{"compound": "Sc2S2Se", "space_group": "Immm", "method": "WC", "harmonic average of the effective mass of holes over crystal directions [m_e]": 0.326}
{"compound": "GaAl3SbPAs2", "space_group": "#44", "system": "Imm2 chemical order, 100% hetero-pairs", "method": "r²SCAN", "harmonic average of the effective mass of holes over crystal directions [m_e]": 0.236, "energy per atom referenced to the Amm2 atomic arrangement [meV atom⁻¹]": 9.350}
{"compound": "Kr", "space_group": "#225", "system": "external pressure of 6 GPa", "method": "TASK", "remark": "doubtful", "harmonic average of the effective mass of holes over crystal directions [m_e]": 1.212}
{"compound": "Mg2PbF6", "space_group": "#162", "method": "LDA", "harmonic average of the effective mass of holes over crystal directions [m_e]": 1.181, "isotropic shear modulus μ (Hill approximation) [GPa]": 32.57, "Young's modulus (Voigt–Reuss–Hill average) [GPa]": 86.61, "c11 [GPa]": 136.6, "c12 [GPa]": 70.62}
{"compound": "Cd2Hg2ZnSe5", "space_group": "#119", "method": "r²SCAN", "remark": "doubtful: the gap is so narrow that the bands may be inverted", "harmonic average of the effective mass of holes over crystal directions [m_e]": 0.096}
{"compound": "K2Li2HfS4", "space_group": "#12", "system": "[010]–[001] shear strain: +3.38%", "method": "GAM", "remark": "doubtful", "harmonic average of the effective mass of holes over crystal directions [m_e]": 0.840}
{"compound": "Ge4OF6", "space_group": "R3", "method": "r2SCAN+rVV10", "remark": "doubtful", "harmonic average of the effective mass of holes over crystal directions [m_e]": 2.954}
{"compound": "Ti3SnO8", "space_group": "P2", "system": "+0.75% uniaxial strain along [100]", "method": "r²SCAN", "harmonic average of the effective mass of holes over crystal directions [m_e]": 2.155, "E(ε) − E(0) [meV atom⁻¹]": 0.338, "uniaxial tensile stress (negative in compression) [GPa]": 1.492}
{"compound": "Ge3Cl8", "space_group": "#219", "system": "external pressure of 2 GPa", "method": "PBEsol+D3(BJ)", "harmonic average of the effective mass of holes over crystal directions [m_e]": 4.370}
{"compound": "C20H16Br2", "space_group": "#2", "system": "(001)-plane biaxial strain: +1.5%", "method": "rVV10", "harmonic average of the effective mass of holes over crystal directions [m_e]": 3.950, "E(ε) − E(0) [meV atom⁻¹]": 0.282, "average in-plane stress (σxx + σyy)/2 (tensile > 0) [GPa]": 0.264}
{"compound": "C6H6S6", "space_group": "#14", "system": "external pressure of 1.5 GPa", "method": "TASK", "harmonic average of the effective mass of holes over crystal directions [m_e]": 4.407}
{"compound": "CsHBr2", "space_group": "#140", "system": "[110]–[001] shear strain: +1.5%", "method": "PBEsol", "remark": "doubtful", "harmonic average of the effective mass of holes over crystal directions [m_e]": 1.100}
{"compound": "Ag2HgSiSTe3", "space_group": "Cm", "method": "MVS", "harmonic average of the effective mass of holes over crystal directions [m_e]": 0.351}
{"compound": "β-tetrathiafulvalene (C6H4S4)", "method": "PBEsol+D3(BJ)", "harmonic average of the effective mass of holes over crystal directions [m_e]": 2.553}
{"compound": "YGaAl2N4", "space_group": "#12", "system": "lattice fixed to that of InGaAl2N4", "method": "HSE06", "remark": "doubtful", "harmonic average of the effective mass of holes over crystal directions [m_e]": 0.543}
{"compound": "C6H8Al2O4", "space_group": "#2", "system": "ε = +2% along [001], all other strain components zero", "method": "rMS-RPBEl", "harmonic average of the effective mass of holes over crystal directions [m_e]": 1.306}